Computed values

rSCAN predicts that BaZrGe₂ in Pmn2₁ (+2% uniaxial strain along [010], other dimensions held) has a density of states within about 0.2 eV of the Fermi level of 0.534 states/eV per atom.

DFT-PBE predicts that fcc Cu has a density of states within about 0.2 eV of the Fermi level of 0.305 states/eV per atom and a mean Fermi velocity of 10.89 10⁵ m/s.

PBEsol+D3(BJ) gives AgAuBi₂ in Immm a density of states within about 0.2 eV of the Fermi level of 0.473 states/eV per atom and a mean Fermi velocity of 7.487 10⁵ m/s.

DFT (r2SCAN) gives rhombohedral Bi in R-3m (-1.5% biaxial strain in the (0001) plane, other dimensions held) a density of states within about 0.2 eV of the Fermi level of 0.078 states/eV per atom, an energy relative to the unstrained cell of 5.180 meV/atom and a mean in-plane stress, positive in tension of -1.523 GPa.